| compound | space group | system | theory | remark | result |
|---|---|---|---|---|---|
| Hf2Si2O5N2 (amorphous) | - | reaction Si-O + H2 → Si-H + H-O of one molecule with one Si-O bond, representative scissile bond of 1.63 Å, attacked Si center bearing 1 O and 3 N, departing O 2-fold coordinated by Si with a bond angle of 132° | r2SCAN+rVV10 | a learned potential made the glass; the attacked bond doesn't fully break | zero-point correction to the reaction energy (from the free gas and the empty glass) 0.26 eV |
| α-cristobalite SiO2(101) surface with 4.9 single silanol groups per nm² | - | band of the Si-O stretch of O bonded to Ru and Si (one mode per cell) at the reacting site after the step O-H* + RuCp2 → O-Ru(C5H5)* + CpH, cell covering 1.6 square nanometres | DFT (PBEsol) | not checked against measurements; the product may have lower forms | infrared intensity (per cell, field normal to the surface) 160 km/mol |
| the reaction Ta(N(CH3)2)5(g) + 3 N2H4(g) → TaN(s) + 10 HCN(g) + 16 H2(g) | - | - | r2SCAN+rVV10//rev-vdW-DF2 | this method missed its lab check, putting depositions too far uphill | electronic reaction energy 18.22 eV; reaction free energy with each gas at 1 bar (200 °C) -0.29 eV; reaction free energy with each gas at 1 bar (300 °C) -3.29 eV; reaction free energy with each gas at 1 bar (400 °C) -6.33 eV |
| Ge(111), with one H on each top Ge atom | - | etch step (*Ge)GeH2Cl + HCl(g) → *GeH + GeH2Cl2(g) (HCl breaking the last Ge-Ge back bond), 1.25 nm² cell | transition-state theory on HSE06-D3(BJ)//r2SCAN+rVV10 | r2SCAN+rVV10 missed its lab check on barriers | log10 of the rate of crossing the barrier in s⁻¹ (from the gas at 1 Torr, per free site, 25 °C) -22.9; log10 of the rate of crossing the barrier in s⁻¹ (from the gas at 1 Torr, per free site, 250 °C) -11.7; log10 of the rate of crossing the barrier in s⁻¹ (from the gas at 1 Torr, per free site, 600 °C) -5.6; log10 of the rate constant of crossing the barrier in s⁻¹ (from the adsorbed state, 25 °C) -17.6; log10 of the rate constant of crossing the barrier in s⁻¹ (from the adsorbed state, 250 °C) -4.7; log10 of the rate constant of crossing the barrier in s⁻¹ (from the adsorbed state, 600 °C) 2.1 |
| non-crystalline Al2O3 with F, in reconstructed form | - | one impact of a neutral 25 eV Ar atom, normal incidence, aimed 0.1 Å from the highest atom (F), path passing 0.07 Å from F 1.3 Å above the top and 0.98 Å from Al at the top, slab at 0 K, at peak force on the projectile | RPBE on r2SCAN geometries | not checked against measurements; one trajectory, not a mean; a learned potential made the glass | potential energy (relative to the slab at rest and the projectile far away) 10.33 eV |
| InMe3 adsorbed on a free monolayer of MoSe2 | - | coverage 0.66 per nm², intact | r2SCAN+rVV10 | - | net Bader charge on the adsorbate -0.04 e; vacuum level shift on adsorption 0.14 eV |
| transformation of HCl plus GeF2(OH)(OSiH3) into SiH3(OH) plus GeF2Cl(OH) under aqueous conditions | - | 1 M undissociated species in pure water, implicit solvent only | PBE0-D3(BJ)/SMD//B3LYP-D4 | checked against only a few measurements | Gibbs energy of reaction at 25 °C -26.3 kJ/mol |
| excess Ir atom in non-crystalline La2Si2O7 | - | defect charge +1, ensemble average over cells | PBEsol on r2SCAN geometries | not checked against measurements; a learned potential made the glass; a lower path may be missing | barrier to migrate 10 Å from its lowest site 2.76 eV |
| hafnon (hafnium silicate) | - | boron–fluorine complex (B_Si–F_O), charge -1, spin 1/2, about Cs symmetry, nucleus: Hf with 7 O at 2.09 to 2.32 Å and 1 F at 2.18 Å, 3.39 Å from the atom with the most spin | HSE06 hybrid DFT | this charge is never the stable one; the isotropic part lacks core polarization | isotropic ¹⁷⁷Hf hyperfine coupling a 28.9 MHz; axial ¹⁷⁷Hf hyperfine coupling b (A∥ = a + 2b) 1.31 MHz |
| reaction of IrCl(CO)3 with Si2Cl6 to form Ir(SiCl3)(CO)3 and SiCl4 in the gas phase | - | - | r2SCAN-D4//ωB97X-D3(BJ) | not checked against measurements | transition-state enthalpy at 298 K (relative to the separated reactants, singlet path, step 2 of 2) -10.3 kJ/mol |
| gas-phase dissociative electron attachment e⁻ + AsMe2(OSiMe3) → AsMe2⁻ + OSiMe3 | - | - | CCSD(T)//ωB97X-D3(BJ) | not checked against measurements | thermochemical threshold energy at 0 K 3.17 eV |
| amorphous 2:3:1 indium-gallium-zinc oxide | - | Ga atom (neighbours O at 1.83, 1.85 and 1.96 Å; H at 1.59 Å; nearest metal Ga at 2.86 Å; 1.59 Å from the defect) at an O vacancy holding two H (charge +2; as one H on metal and a hydroxyl; the missing O was bonded to 1 In and 2 Ga; nearest metals Ga at 1.8 Å, In at 2.2 Å, Ga at 2.5 Å, Ga at 3.4 Å and Ga at 3.8 Å) | r2SCAN meta-GGA | not checked against measurements; a learned potential made the glass; without the cell's charged background, about 0.2 eV higher per unit of positive charge; with the core hole its sign may differ | initial-state Ga 1s binding-energy shift (relative to its element's mean in the defect-free film) 0.65 eV; initial-state Ga 1s binding-energy shift (relative to the same atom without the defect) 0.21 eV |
| a Ga dangling bond (backed by three N) near the interface of SiO2 on the polar faces of GaN | - | 0.7 Å into the GaN from interface 1, the Ga face, (0001), of GaN against SiO2, total charge 0, reaction: among the atoms of Ga-H + NH3, a step that breaks Ga-H and N-H and forms Ga-N and H-H | RPBE + transition-state theory with a kT/h prefactor | one path at one site in one model; a more direct path may be much lower; not checked against measurements | log10 of the zero-point-corrected forward rate per second (at 125 °C) -5.4; log10 of the zero-point-corrected forward rate per second (at 400 °C) 2.3; log10 of the zero-point-corrected reverse rate per second (at 125 °C) 7.9; log10 of the zero-point-corrected reverse rate per second (at 400 °C) 10.2 |
| C2H4* on rutile SnO2(110) fluorinated with 4.7 on-top and 4.7 bridging F per nm² | - | intact molecule, surface coverage 0.78 nm^-2 | ωB97M-V//r2SCAN+rVV10 | not checked against measurements; depends on the slab's thickness | adsorption energy (negative if bound) -0.35 eV |
| polar orthorhombic (Pca21) Hf0.5Zr0.5O2 with uncompensated vacancies on 1.56% of the O sites | - | (111) film at 0% biaxial strain, one quasi-random Hf16Zr16O63 cell, uniform polarization reversal through the tetragonal structure | r2SCAN meta-GGA | the same calculation in r2SCAN+rVV10 missed its lab check; real films switch at far lower fields | intrinsic coercive field from the path's steepest slope (forward) 14.2 MV/cm; intrinsic coercive field from the path's steepest slope (backward) 13.9 MV/cm |
| (001)-oriented anatase TiO2 after surface hydroxylation (4.7 × 10¹⁴ terminal OH groups/cm²) | - | surface O atom (bonded to H and Ti, and to Ti of the adsorbate; donating an H bond to O; 0.3 Å below the adsorbate-free surface's top heavy atom) beside the adsorbed product of the step O-TiF3* + H2O → O-TiF2(OH)* + HF (earlier: TiF4 binds at O-H and loses F as HF), adsorption density 0.78 nm⁻² | r2SCAN ΔSCF on r2SCAN+rVV10 geometries | its lab check passed, but had no case like this; the real surface's full reconstruction is left out; the product may have lower forms | core-level O 1s binding energy (from the vacuum level of the adsorbate-free surface, calibrated to one measured line) 536.60 eV; core-level O 1s binding-energy shift (relative to the substrate's own line) 0.95 eV; initial-state part of the O 1s shift (relative to the substrate's own line) -0.09 eV; final-state (screening) part of the O 1s shift (relative to the substrate's own line) 1.04 eV |
| 4H-silicon carbide | No. 186 | zinc dopant on a silicon site (Zn_Si), 4H, hexagonal Si site, charge state -1, 1 unpaired electron | DFT (PBEsol) | its small supercell probably lowers the symmetry; rough, as its electronic state depends on the k-points | distance from Zn to C (the nearest C) 1.99 Å; distance from Zn to C (the 2nd nearest C) 2.01 Å; distance from Zn to C (the 3rd to 4th nearest C) 2.04 Å |
| baddeleyite (zirconia) | - | yttrium–fluorine complex (Y_Zr–F_i), charge -2, atom: O with 2 Zr at 2.01 to 2.11 Å, 1 Y at 2.27 Å, 1 F at 2.35 Å and 1 O at 2.44 Å, 2.3 Å from the defect | HSE06 ΔSCF on r2SCAN geometries | such values missed their lab check | core-level O 1s binding-energy shift (relative to the same site in the perfect crystal) -0.96 eV; core-level O 1s binding-energy shift (relative to the mean over O's sites in the perfect crystal) -1.21 eV |
| ruthenium (0001) (clean starting surface, added fluorine coverage 1.3 nm⁻²) | - | recoil ejection of F from the surface, 0.76 nm² slab at 0 K, outermost F launched along the outward normal, 3 bonds to substrate Ru | r2SCAN meta-GGA | this method missed its lab check on differences between elements' cohesive energies | frozen-atom removal energy (to take neutral F far away with every atom frozen) 4.17 eV |
| product complex of the gas-phase ligand exchange Ru(acac)3 + BH3 → RuH(acac)2 + BH2OC(CH3)(CHC(CH3)(O)) | - | doublet; acac: acetylacetonate | PBE0-D3(BJ)//ωB97X-D3(BJ) | not checked against measurements | enthalpy at 298 K relative to the separated reactants -134.5 kJ/mol |
| fully NH-covered TiN(111), with NH on the N sites that continue the bulk lattice | - | C atom (bonded to 3 H and Al; one of 2 alike) of intact adsorbed AlMe2(OiPr), adsorption density 1.08 nm⁻² | r2SCAN ΔSCF on r2SCAN+rVV10 geometries | not checked against measurements; an idealized termination | initial-state part of the C 1s shift (relative to C bonded to 3 H and Al in gaseous AlMe2(OiPr), after adding the adsorbate-free surface's work function) -1.68 eV |
| a-In-Ga-O (cation ratio In:Ga = 2:1) | - | O atom (neighbours Ga at 1.89 Å (which has 4 O), Ga at 1.93 Å (4 O), In at 2.17 Å (5 O), In at 2.56 Å (5 O); 1.69 Å from the defect) at an O vacancy (charge +2; the missing O was bonded to 3 In and 1 Ga; nearest metals In at 2.1 Å, Ga at 2.1 Å, In at 2.4 Å, In at 2.7 Å and Ga at 3.1 Å) | r2SCAN with a full core hole | such values missed their lab check; a learned potential made the glass | shift of the onset of the O K-edge absorption (relative to the same atom without the defect) 0.55 eV; shift of the centroid of the O K-edge absorption (relative to the same atom without the defect) -0.14 eV |
| BH2N(C(CH3)(NCH(CH3)2))(CH(CH3)2)* → BHN(C(CH3)(NCH(CH3)2))(CH(CH3)2)* + H* on Cu(111) | - | - | harmonic transition-state theory on optB88-vdW//rev-vdW-DF2 | the same calculation in rev-vdW-DF2 missed its lab check on barriers | log10 of the reaction probability per collision from the gas (300 °C) -2.1 |
| amorphous 1:2:1 indium-gallium-zinc oxide | - | Ga atom (bonded to 4 O; 3.71 Å from the defect) at an O vacancy holding one H (charge -1; as H on metal; the missing O was bonded to 1 In, 1 Ga and 1 Zn; nearest metals Ga at 1.8 Å, Zn at 2.1 Å, In at 2.6 Å, Zn at 3.0 Å and Ga at 3.2 Å) | LAK on r2SCAN geometries | such values missed their lab check; a learned potential made the glass; it may ionize in a larger cell; metals trap two of the electrons, and in HSE06 such forms are almost never as stable as charge +1; the sign means little, as η is near 1 | quadrupole coupling C_Q of ⁷¹Ga -17.2 MHz |